* pristine Ag(111), Cl atom (in Cl4Mo; bonded to Mo, and to Ag of the surface; one of 3 alike) of the adsorbed product of the step MoCl5 → MoCl4* + Cl*, at a coverage of 0.87/nm²: r²SCAN+rVV10 (remark: may be in another magnetic state; the product may have lower forms) bond length Cl-Mo 2.44 Å, bond length Cl-Ag (to the surface) 2.66 Å, height above the adsorbate-free surface's top heavy atom 2.4 Å
* Ir(111) slab with a p(2×2) array of O adatoms in threefold fcc positions (¼ monolayer), Cl atom (bonded to Mo; one of 2 alike) of intact adsorbed MoOCl4, at a coverage of 0.98/nm²: r²SCAN+rVV10 (remark: at best metastable, as a reacted form is lower) bond length Cl-Mo 2.31 Å, height above the adsorbate-free surface's top heavy atom 2.5 Å